Computed values

crystal, system, method, remark, result
reaction Rh(EtCp)(chd)* → Rh(cyclo[C(CHCH3)CHCHCHCH])(chd)* + H* on Rh(211) precovered with 7.9 O per nm², "1.78 nm² cell, chd: 1,3-cyclohexadiene", optB88-vdW//rev-vdW-DF2, "the same calculation in rev-vdW-DF2 missed its lab check on clean surfaces' barriers; the layer rearranges into a higher form than its reference, and a lower one may exist; an adsorbate's ring lies on the surface, and has nearly left its metal", activation barrier from the adsorbed reactant 0.85 eV
"(0001) surface of α-Al2O3, hydroxylated with 15.3 bridging OH per nm²", "reaction O-GaEt2* + H2O → O-GaEt(OH)* + C2H6 (co-reactant's ligand exchange; following O-H* + GaEt3 → O-GaEt2* + C2H6; the grafted Ga is bonded to one O and one OH of the surface), 1.37 nm² supercell", r2SCAN+rVV10, -, length of the new Ga-O bond in the product 1.87 Å
"zinc- and hafnium-codoped wurtzite Al0.75Sc0.25N, with 2.08% and 2.08% of cation sites occupied, respectively", "σ = 0, Al34Sc12HfZnN48 SQS (one configuration), homogeneous P reversal, wurtzite → h-BN-like → inverted wurtzite", r2SCAN+rVV10, -, volume per cation site (at the transition state) 21.62 Å³; c/a ratio (at the transition state) 1.289; calculated band gap (at the transition state) 2.31 eV
low-quartz SiO2(0001) with 9.7 geminal silanol groups per square nanometre, "one impact of a neutral 50 eV Ar atom, incident along the normal, aimed at a point 0.1 Å from the highest Si atom, on a line that passes 1.36 Å from O at the top and 1.42 Å from O 0.2 Å below the top, slab at 0 K", r2SCAN molecular dynamics, "not checked against measurements; one trajectory, not a mean", exit angle of the reflected Ar (from the normal) 30 degrees; scattering angle of the reflected Ar (from its incident direction) 150 degrees
clean stepped Si(001)-2×1 with rebonded SB steps, "reaction C2H2(g) → C2H2* (addition to dangling bonds; one C atom bonds to each site) at two neighbouring rebonded atoms at a step's foot (bare Si and bare Si), 4.73 nm² surface cell", r2SCAN+rVV10, "this method missed its lab check on barriers; a barrierless path may exist; a higher saddle may lie on the way; a lower path may exist; the saddle may be that of another motion; the steps were kept buckled, though a level form with spins is lower in some methods", transition-state energy (relative to the separated reactants) -0.80 eV
"(2×2)-O/Ru(0001) (0.25 ML, hcp hollow)", "C atom (bonded to O and 2 C; one of 2 alike) of intact adsorbed 2,2,6,6-tetramethyl-3,5-heptanedione (enol), adsorbed at a surface density of 0.57 × 10¹⁴ per cm²", r2SCAN+rVV10, -, bond length C-O 1.27 Å; shortest bond length C-C 1.42 Å; longest bond length C-C 1.52 Å; height above the adsorbate-free surface's top heavy atom 2.3 Å
HfO2/SiO2/Si0.5Ge0.5(001) (channel strained to Si), O atom (bonded to 1 Si at 1.64 Å and 1 Hf at 1.96 Å with an angle of 127°; 2.0 Å into the amorphous SiO2 from the SiO2/HfO2 interface nearest the channel's upper face) in a stack, PBEsol ΔSCF on HSE06 geometries, atoms' shifts narrowly missed their lab check; one small model of the interface; the alloy is an ordered stand-in; a final state kept from drawing electrons into an empty level, core-level O 1s binding-energy shift (relative to the mean line inside the amorphous SiO2 on the channel's upper face) -0.70 eV; initial-state part of the O 1s shift (relative to the mean line inside the amorphous SiO2 on the channel's upper face) -0.15 eV; final-state (screening) part of the O 1s shift (relative to the mean line inside the amorphous SiO2 on the channel's upper face) -0.55 eV
hydrogenated amorphous silicon carbide (SiC:H) with 42% H (modelled as Si40C44H60), "reaction Si-C + HCl → Si-Cl + H-C of one molecule with one Si-C bond, at one 1.88 Å bond picked for a low transition state, with the attacked Si bonded to 3 C and 1 Si, and the leaving C to 2 H and 2 Si at angles of 111°, 111° and 112° to the bond", r2SCAN on r2SCAN+rVV10 geometries, not checked against measurements; the glass is a bond-switching model, energy of the molecule beside the bond before it reacts (relative to the free gas and the empty glass) -0.06 eV